Computed values

## interstitial H at the coincidence interface of tetragonal MoSi2(110) with two sheets of graphene, most stable site, one solute atom per 0.71 nm², matched at 4:13 surface cells, rotated by 13.9°, graphene strained by 2.1% and 1.8%
r2SCAN+rVV10 results
remark: an idealized interface, with no sites tried inside the graphene
smallest H-Si spacing around the H solute: 1.76 Å
smallest H-Mo spacing around the H solute: 1.80 Å
net atomic charge of the H solute (Bader): -0.54 e
atomic volume of the H solute (Voronoi): 12.1 Å³